At the r²SCAN+rVV10 level, an isolated W adatom on Ta(110) with 25% Al in the top layer (remark: the added element's arrangement is assumed) shows a nearest Ta neighbor distance in the transition-state geometry of the most favorable hop of 2.41 Å, a Δz from the clean surface's topmost atom, at the saddle point of the hop with the lowest activation energy of 1.70 Å, a QTAIM (Bader) charge at the saddle point of the lowest-barrier hop of -1.08 e and an abs(μ_spin) on the adatom (Hirshfeld, easiest-hop saddle) of 1.04 μB.